According to r2SCAN, Ge on Zn's site in zinc-blende ZnS (F-43m) (in its lowest form at each charge) (remark: not checked against measurements) has a relaxation volume in charge state 0 of 14.4 Å^3, a dE_f/dε for biaxial strain in the (001) plane, tension positive, q = 0 of -57 meV/% and a slope of defect formation energy vs. axial tensile strain, uniaxial stress in the [110] direction, q = 0 of -29 meV/%. At the r2SCAN+rVV10 level, anatase-phase TiO2 with tungsten substituting for 2 of the titanium atoms and 1 titanium vacancy in 8 formula units (lowest arrangement found, stress-free, space group P2) (remark: not checked against measurements) shows an average distance from W to its bonded neighbors of 1.877 Å, an ECN of W of 5.2, an average distance from Ti to its bonded neighbors of 1.936 Å and an ECN of Ti of 5.6. According to PBEsol ΔSCF on r2SCAN geometries, the point defect Li_Hf in m-hafnium dioxide (charge -1, atom: Hf with 6 O at 2.04 to 2.20 Å, 3.7 Å from the defect) (remark: such values missed their lab check, which had only other elements; the frozen core may make Hf's shifts 10 to 20% too large) has a ΔBE(Hf 4f) vs. defect-free bulk of -0.07 eV. According to scalar-relativistic r2SCAN, an isolated pair of neutral C and In atoms (lowest electronic state found, relative to the separate atoms) (remark: not checked against measurements) has an interatomic potential at 1 Å of 48.01 eV, an interatomic potential at 1.1 Å of 30.56 eV, an interatomic potential at 1.2 Å of 19.17 eV, an interatomic potential at 1.3 Å of 11.58 eV, an interatomic potential at 1.4 Å of 6.522 eV and an interatomic potential at 1.5 Å of 3.185 eV. At the PBEsol level, pseudomorphic Ir on Co(0001) (remark: the same calculation in r2SCAN+rVV10 missed its lab check on wetting) shows a ΔE_f (ML 1) per atom vs. unstrained bulk metal, negative for wetting of 0.46 eV, an energy per atom to add ML 2, referenced to strain-free bulk metal of 1.03 eV, an energy per atom to add ML 3, referenced to strain-free bulk metal of 0.90 eV, an areal energy cost of depositing the first monolayer from the bulk metal (negative if favorable) of 1.40 J m-2, a −E_ads per atom for the first monolayer, relative to free atoms (positive = bound) of 7.92 eV and an energy per atom to bury the first monolayer beneath the top substrate layer of 0.38 eV. According to transition-state theory on r2SCAN+rVV10, the reaction SiHCl3(g) → SiHCl2* + Cl* (dissociative adsorption; SiHCl2 goes to the Ge atom and Cl to the Si atom) at the two atoms of one dimer (bare Ge and bare Si) on otherwise H-covered Ge(001)-2×1 (2.56 nm² cell) (remark: this method missed its lab check on barriers) has a log10 of the reaction rate per free site in s⁻¹ from the gas at 1 Torr and 300 °C of 1.5, a log10 of the reaction rate per free site in s⁻¹ from the gas at 1 Torr and 400 °C of 1.5, a log10 of the reaction rate per free site in s⁻¹ from the gas at 1 Torr and 500 °C of 1.4, a log10 k_ads→TS (k in s⁻¹) at 300 °C of 9.3, a log10 k_ads→TS (k in s⁻¹) at 400 °C of 9.7 and a log10 k_ads→TS (k in s⁻¹) at 500 °C of 10.0. According to ωB97M-V//ωB97X-D3(BJ), gaseous Mo(OH)⁺ (cation of: hydroxomolybdenum) has a spin multiplicity of the ground state of 5. According to r2SCAN+rVV10, a surface Co atom (bonded to H and 9 Co; level with the adsorbate-free surface's top heavy atom; one of 2 alike) beside reacted MeSH (split into CH3S (on Co) and H (on Co)) on clean (0001) surface of cobalt (coverage 1.19 per nm²) (remark: other products may be lower) has a bond distance R(Co–H) of 1.75 Å, a length of the shortest cobalt–cobalt bond of 2.41 Å and a longest Co–Co bond length of 2.47 Å. At the ωB97M-V//PBE0-D3(BJ) level, gaseous Fe(CO)4(OH2) shows a ground-state spin multiplicity of 1. At the PBEsol ΔSCF on r2SCAN+rVV10 geometries level, a surface Zn atom (bonded to 4 O; 2.5 Å below the adsorbate-free surface's top heavy atom) beside the adsorbed product of the step O-H* + AlMe3 → O-AlMe2* + CH4 on non-crystalline InGaZnO4 carrying 6.9 OH per nm² of surface (coverage 0.86 per nm²) (remark: its lab check passed, but had no case like this; one small patch, and a learned potential made the glass; the surface is metastable, as it has a lower form; its calibration, in a metal, may not carry over; the product may have lower forms) shows a Zn 2p3/2 BE (vs. E_vac of the adsorbate-free surface, one-point calibration to experiment) of 1025.94 eV. At the r2SCAN+rVV10 level, an isolated Ir atom adsorbed on the clean α-Al2O3(0001) surface shows a nearest-neighbour distance to O at the saddle point for the most facile hop of 2.32 Å, an adatom z coordinate at the saddle point of the easiest hop, with the clean surface's topmost atom at z = 0 of 1.88 Å, an atoms-in-molecules (AIM) charge at the saddle point of the minimum-barrier hop of -0.14 e and a Hirshfeld spin moment (absolute value) of the diffusing adatom at the top of the lowest hopping barrier of 2.72 μB. According to RPBE//rev-vdW-DF2, MoCl5(g) + 5/2 CH3OH(g) → Mo(s) + 5/2 HCHO(g) + 5 HCl(g) (remark: this method missed its lab check, putting depositions too far uphill) has an electronic energy of reaction of 3.19 eV, a Gibbs free energy change at 200 °C for gaseous reactants and products each at 1 bar of 0.04 eV, a Gibbs free energy change at 300 °C for gaseous reactants and products each at 1 bar of -0.48 eV and a Gibbs free energy change at 400 °C for gaseous reactants and products each at 1 bar of -0.99 eV. According to rev-vdW-DF2, a 6-layer stack of WSe2 in AbA BcB AbA BcB AbA BcB stacking (sites lettered from the bottom, anions in capitals) (remark: not checked against measurements) has a mean electrostatic potential at the atomic positions in layer 2 referenced to that in layer 1 (bottom layer counted first) of -40.9 mV, a mean electrostatic potential at the atomic positions in layer 3 referenced to that in layer 2 (bottom layer counted first) of 50.5 mV, a mean electrostatic potential at the atomic positions in layer 4 referenced to that in layer 3 (bottom layer counted first) of -50.3 mV, a mean electrostatic potential at the atomic positions in layer 5 referenced to that in layer 4 (bottom layer counted first) of 50.3 mV and a mean electrostatic potential at the atomic positions in layer 6 referenced to that in layer 5 (bottom layer counted first) of -61.0 mV. According to RPBE//rev-vdW-DF2, MoCp2 adsorbed on Mo/N-terminated β-Mo2N(001) (remark: the same calculation in rev-vdW-DF2 missed its lab check) has a formation energy w.r.t. Mo(s) + CH4(g) + H2(g) of 12.49 eV. According to ωB97X-D3(BJ), gaseous ScCl2I (name: dichloroiodoscandium) has a vibrational zero-point energy of 0.088 eV. According to ωB97M-V//ωB97X-D3(BJ), gaseous RuI2(CO)⁺ (doublet, cation of: carbonyldiiodoruthenium) (remark: a ground state's spin is unsure) has an electronic energy of the S = 3/2 state relative to the S = 1/2 state of 0.06 eV. According to r2SCAN+rVV10, the band of the antisymmetric Hf-Cl stretch of Cl bonded to Hf (one mode per cell) at the reacting site after the step O-H* + HfCl4 → O-HfCl3* + HCl on Ge(100)-(2×1) with coadsorbed OH and H (one pair per dimer, all OH along one edge of the dimer row) (1.3 nm² cell) (remark: the product may have lower forms) has a harmonic frequency ω of 331 cm⁻¹ and a harmonic wavenumber after deuteration (H → D) of 330 cm⁻¹. According to r2SCAN ΔSCF on r2SCAN+rVV10 geometries, a C atom (in C8H13Pt; bonded to 3 H and Pt; C-Pt 2.07 Å) of reacted Pt(MeCp)Me3 (split into C8H13Pt (on Si) and CH3 (on Si)) on pristine NiSi(010) in the Pnma setting with b as the smallest lattice parameter (coverage 0.89 per nm²) (remark: its lab check passed, but had no case like this; the thin slab distorts; the surface is metastable, as it has a lower form; other products may be lower) has a C 1s binding energy (referenced to the Fermi level, calibrated to one measured line) of 283.96 eV. At the RPBE level, adsorbed atomic Pt on the Si-terminated surface of (110)-oriented I4/mmm Pt2Si (ideal cut, lowest-energy termination) (remark: not checked against measurements) shows an effective formation energy, measured from the perfectly stoichiometric bulk crystal at 300 °C of 0.59 eV. According to r2SCAN+rVV10, P substituting for Co at the coincidence interface of Si-terminated CoSi2(111) with two sheets of graphene (one solute atom per 1.10 nm², matched at 3:7 surface cells, rotated by 10.9°, graphene strained by 0.1% and 0.1%) (remark: not checked against measurements; an idealized interface, with no sites tried inside the graphene) has a ΔE_seg for the lowest-energy segregation site, bulk CoSi2 substitutional reference (negative = attractive) of -1.39 eV. According to optB88-vdW//rev-vdW-DF2, Ta(HCl)(NH2)Cl adsorbed on N-terminated ε-TaN(10-11) (remark: the same calculation in rev-vdW-DF2 missed its lab check; some starts fell apart, so it may be short-lived) has a ΔE_form (ref. Ta(s), HCl(g), NH3(g), H2(g)) of -3.76 eV. At the r2SCAN+rVV10 on r2SCAN geometries level, one extra Ga atom in carbon-doped silicon oxide (SiCOH) with a 1:3 methyl-to-Si ratio (charge +2, Fermi level at mid-gap, mean over cells' lowest sites) (remark: not checked against measurements; the glass is a bond-switching model) shows a heat of solution relative to bulk Ga of 4.44 eV and a formation energy with μ_Ga set to the energy of an isolated Ga atom of 1.41 eV. At the LDA level, Gd-doped wurtzite Ga0.75Sc0.25N with Gd on 4.17% of cation sites (stress-free, one quasi-random Ga34Sc12Gd2N48 cell, lowest unconstrained path found for polarization reversal in 48 formula units) (remark: not checked against measurements) shows a switching barrier E_b of 85.9 meV per formula unit. At the B2GP-PLYP-D3(BJ)//ωB97X-D3(BJ) level, gaseous TaOF (name: fluorooxotantalum) shows an electronic energy difference (triplet minus singlet) of 0.19 eV. According to HISS, an O vacancy with added 2 H near the interface of Si4O5N2 on Si(001) (0.3 Å into the amorphous Si4O5N2 from interface 1) (remark: one site in one model; not checked against measurements) has a total detachment energy of 2 H to free atoms at unchanged charge state 0 of 5.31 eV, a binding energy (positive if bound) relative to 2 free H atoms (Fermi level at the VBM of Si) of 5.31 eV, a binding energy (positive if bound) relative to 2 free H atoms (Fermi level at mid-gap of Si) of 5.31 eV and a binding energy (positive if bound) relative to 2 free H atoms (Fermi level at the CBM of Si) of 5.31 eV. According to PBEsol (partly with r2SCAN force constants) + T-matrix and Boltzmann transport, Y on Ga's site in zinc-blende GaAs (F-43m) (neutral, 1e20 defects/cm³) (remark: the same calculation in r2SCAN missed its lab check; from a small supercell, whose images affect the defect strongly) has a loss of lattice thermal conductivity (LTC) at room temperature of 51 % and a 300 K thermal resistivity rise due to defects of 29 m K/kW. According to r2SCAN+rVV10 with HSE06 band edges, the point defect As_i in zincblende gallium(III) antimonide (in the growth that favours it most, with chemical potentials relative to the elements of -0.46 eV for As) (remark: an unsure finite-size correction; a lower state may be missing; not checked against measurements) has a charge-state +1 formation energy (E_F at the VB maximum) of 2.80 eV, a charge-state -1 formation energy (E_F at the VB maximum) of 3.83 eV, a charge-state -2 formation energy (E_F at the VB maximum) of 5.36 eV, a charge-state -3 formation energy (E_F at the VB maximum) of 6.41 eV and a formation energy (E_F = E_g/2) of 3.24 eV. According to dielectric-dependent range-separated hybrid r2SCAN, vanadium on W's site in free-standing monolayer WS2 (2H) under 2% biaxial compression (remark: such values missed their lab check) has an acceptor level (0/1-) above E_v of 0.98 eV, an acceptor level (0/1-) below E_c of 2.14 eV and a CTL (0/-1) w.r.t. vacuum of -5.38 eV. At the RPBE level, Cl at the coincidence interface of Ru(0001) with Al-terminated α-Al2O3(0001) (one solute atom per 0.76 nm², matched at 3:1 surface cells, rotated by 30°, Al2O3 strained by -1.6% and -1.6%) (remark: the same calculation in r2SCAN missed its lab check; an idealized interface, with no sites tried inside the Al2O3; the cell's two interfaces act on each other across the thin layer; a lower structure may exist) shows a solute-induced change in the work of separation per solute atom in the Rice-Wang model, solute on the Al2O3 side after fracture (negative = embrittling) of -2.86 eV. At the PBEsol level, Li:ZrO2 in the antipolar Pbca phase, 6.25 cation% Li, with compensating V_O on 4.69% of O sites (stress-free, one quasi-random Zr30Li2O61 cell) (remark: not checked against measurements) shows a minimum pseudocubic lattice parameter of 5.010 Å, a pseudocubic lattice parameter b_pc, with a_pc ≤ b_pc ≤ c_pc of 5.111 Å and a pseudocubic long-axis length of 5.229 Å. According to HSE06, N on O's site next to a vacancy of O in HfSiO4 (I41/amd) (charge 0, spin 1/2, about Cs symmetry, nucleus: Si with 4 O at 1.63 to 1.65 Å, 5.5 Å from the atom with the most spin) (remark: this charge is never the stable one; the isotropic part lacks core polarization) has a ²⁹Si Fermi contact term of -11.7 MHz and a silicon-29 dipolar hyperfine coupling constant (A∥ − A_iso)/2 of -0.51 MHz. According to B3LYP-D4/C-PCM, the second transition state in the aqueous oxidation of the Ge-Si bond of Ge(SiH3)(OH)2-SiH3 (a cluster model of SiGe) by HO2⁻ (3 further explicit waters, etchant at 1 mol/L, multistep oxidation; at this point: Si-O forms and Ge-O breaks) has a Ge–Si(leaving group) distance of 2.388 Å and an imaginary-mode frequency ν_i (magnitude) of 56 cm⁻¹.